First-principles data

[r2SCAN+D3(BJ)] CoAsO4 (C2/m), biaxially strained by +1.2% in the (100) plane: maximum first-shell As–neighbour separation r_max = 1.902 Å, out-of-plane strain ε⊥ for the (100) orientation = -0.751 %
[r2SCAN] B4P2AsSb (Amm2), at 2.5 GPa: maximum first-shell As–neighbour separation r_max = 2.097 Å, change in cell volume = -1.692 %
[r2SCAN] Al5PAsSb3 (Imm2): maximum first-shell As–neighbour separation r_max = 2.503 Å
[r2SCAN] InAl2As3 (Imm2), biaxially strained by -2.4% in the (001) plane: maximum first-shell As–neighbour separation r_max = 2.624 Å, out-of-plane strain ε⊥ for the (001) orientation = 2.341 %
[HSE06+D3] SiAsS (P-1), uniaxial [100] strain of +2.4%: maximum first-shell As–neighbour separation r_max = 2.468 Å, mean ε_trans = -0.572 %
[HSE06] Rb3BAs2 (C2/c), under 3 GPa: maximum first-shell As–neighbour separation r_max = 1.852 Å, change in cell volume = -13.01 %
[HSE06] InGa3As4 (Pmm2): maximum first-shell As–neighbour separation r_max = 2.622 Å
[r2SCAN] CuPb2As3 (Cc), biaxially strained by +1.5% in the (010) plane: maximum first-shell As–neighbour separation r_max = 2.405 Å, out-of-plane strain ε⊥ for the (010) orientation = -1.155 %
[HSE06] In4AlPAs4 (Imm2), +3% uniaxial strain along [100]: maximum first-shell As–neighbour separation r_max = 2.656 Å, mean ε_trans = -0.805 %
[r2SCAN] B4N2AsP (Pm), under 4.5 GPa: maximum first-shell As–neighbour separation r_max = 2.019 Å, change in cell volume = -2.023 %
[r2SCAN] Sc4PAs3 (Cmmm): maximum first-shell As–neighbour separation r_max = 2.746 Å